First-principles data

With transition-state theory on rev-vdW-DF2//r2SCAN+rVV10, we obtain for the reaction OH* + toluidine → C7H8N* + H2O (toluidine = p-toluidine) on amorphous HfO₂ with 6.7 OH per 100 Å² of surface (10 Pa gas pressure, 1.19 nm² cell) (remark: this method missed its lab check on sticking probabilities; one patch of a glass that a learned potential made) a log10 kr (reverse reaction, kr in s⁻¹) at 250 °C of 13.0 and a decadic logarithm of the reaction probability per incident molecule at 250 °C of -7.5.